Simulation summary

We ran r2SCAN+rVV10 on Cs$_{2}$NpRh$_{2}$S$_{6}$ (C2/m, #12) and found that its electron effective mass along [010] is 1.7 m0, its electron mass 8° off the [10$\bar{1}$] direction is 2.3 m0 and its electron mass 9° off the [101] direction is 5.4 m0. When K$_{2}$P$_{2}$S$_{7}$V (C2/m, #12) is calculated with r2SCAN+rVV10, the electron mass 24° off the ab-plane normal is 6.4 m0, the electron effective mass along [010] is 20 m0 and the effective mass of electrons in the [10$\bar{1}$] direction is 44 m0. When KTlPtF6 (P-31c) is calculated with r²SCAN, the in-plane (ab) electron effective mass is 3.6 m0 and the electron m* (∥ c) is 3.0 m0. When NaPaSe$_{4}$Tl$_{2}$ (P2/m, #10) is calculated with r2SCAN+rVV10, the electron mass 2° off the [101] direction is 2.4 m0, the electron effective mass along [010] is 4.4 m0 and the electron mass 9° off the [10$\bar{1}$] direction is 20 m0.